Task: estimate the r2SCAN result for a (101)-oriented Ca5Pd4Ag surface (P4/mmm) (13.7 Å slab).
Answer: surface energy 1.18 J m⁻²

Task: estimate the optPBE-vdW result for a (110)-oriented B1 CeN surface (8.8 Å slab).
Answer: vacuum work function 2.62 eV

Task: estimate the HISS result for the (001) surface of Au3CuIn (Pmmn) (15.6 Å film).
Answer: vacuum work function 4.12 eV

Task: estimate the PBEsol result for ZnCuSn2O6 (R3).
Answer: computed E_g 0.00 eV

Q: What does r2SCAN give for the neutral Ga_Al defect in Ti3Ir2CuGaAl2 (Amm2) (27-atom supercell)?
A: The average DOS within approximately ±0.4 eV of the Fermi level is 0.473 states/eV per atom.

Q: What does r2SCAN give for a (100)-oriented SrAg3Ga surface (I4mm) (4.7 Å slab)?
A: The ⟨d_NN⟩ is 2.694 Å, the geometric slab thickness excluding atomic radii is 2.631 Å and the minimum nearest-neighbour distance is 2.552 Å.

Task: estimate the optB88-vdW result for Zr4C2SbAs (P-6m2).
Answer: average DOS within approximately ±0.4 eV of the Fermi level 0.468 states/eV per atom

Task: estimate the AM05 result for a neutral Hf-on-Mo antisite in Hf2MoPd (Fm-3m) (32-atom cell, from the pure elements) (remark: doubtful: it includes the strain energy of another functional's geometry).
Answer: formation energy E_f 1.21 eV

Task: estimate the HSE06 result for the Ge_N defect in La5NO2S4 (P-1) (1 in every 4 substituted).
Answer: a 4.153 Å, unit-cell edge length b 8.223 Å, unit-cell parameter c 16.67 Å, avg. dopant–NN distance (4 neighbors) 2.769 Å and ΔV/V (per-atom volumes) 2.544 %

Q: What does optB88-vdW give for Cu4ZnCoPb2Se8 (Amm2)?
A: The average DOS within approximately ±0.4 eV of the Fermi level is 0.480 states/eV per atom, the spin polarization near E_F is 1.93 % and the maximum local spin moment is 1.162 μB.

Task: estimate the PET-OMat-S+D3(BJ) (machine-learned potential) result for Al3Ga2N3As2 (C2).
Answer: formation energy -0.59 eV atom⁻¹

Q: What does PBEsol give for Mn3Pt12Ga (P4/mmm)?
A: The average DOS within approximately ±0.4 eV of the Fermi level is 0.760 states/eV per atom, the spin polarization near E_F is 30.50 %, the Hill-averaged shear modulus G_H is 95.17 GPa, the polycrystalline Young's modulus (Hill) is 253.3 GPa, the elastic modulus C11 is 340.8 GPa and the elastic modulus C12 is 203.0 GPa.

Q: What does MACE-MPA-0 (machine-learned potential) give for Ca2ZnNSb (P2_1/m)?
A: The bulk elastic modulus is 51 GPa.

Task: estimate the r2SCAN result for Rb2Na4AsP (Pmm2) (remark: doubtful).
Answer: directionally averaged hole effective mass (harmonic mean) 1.208 m_e

Q: What does PBEsol+U give for a zirconium-for-americium substitution in RbAmCO5 (P63/mmc) (16.7% Zr-doped)?
A: The net spin magnetization integrated over the cell is 19 μB and the maximum local spin moment is 3.365 μB.

Q: What does MS-PBEl give for the neutral Se_Ag defect (site 1 of 2) in MgAg2TeSe4 (Imma) (32-atom cell, chemical potentials of the pure elements) (remark: doubtful: it includes the strain energy of another functional's geometry)?
A: The formation energy E_f is 0.43 eV.

Q: What does r2SCAN+SOC give for the Mg_Si defect in hexagonal YSi2 (1 in every 16 substituted)?
A: The average DOS within approximately ±0.4 eV of the Fermi level is 0.450 states/eV per atom.

Task: estimate the r2SCAN result for Sr2Au (Pnnm).
Answer: a 7.256 Å, unit-cell edge length b 7.557 Å and unit-cell parameter c 4.553 Å

Q: What does WC give for a (110)-oriented Pd4Cu5 surface (I4/mmm) (11.3 Å slab)?
A: The vacuum work function is 4.76 eV.

Task: estimate the PBEsol result for the Sn_Mg defect in MgZrRuRh (P4mm) (1 in every 8 substituted).
Answer: average DOS within approximately ±0.4 eV of the Fermi level 0.422 states/eV per atom

Task: estimate the PBEsol result for a (110)-oriented YSc4 surface (I4/m) (15.5 Å slab).
Answer: average DOS within approximately ±0.2 eV of the Fermi level 1.854 states/eV per atom

Task: estimate the r2SCAN result for Sn3TeO4Br2 (Amm2).
Answer: CBM effective mass 0.33 m_e

Q: What does HSE06 give for a (100)-oriented Tl2MnSiSe4 surface (I-42m) (4.0 Å slab) (remark: not the ground state)?
A: The valence band maximum below the vacuum level is 5.72 eV.

Q: What does HSE06 give for Li2SrSnSe4 (I-42m)?
A: The computed largest E_g near the Fermi energy is 2.622 eV and the computed energy gap between occupied and unoccupied states is 2.622 eV.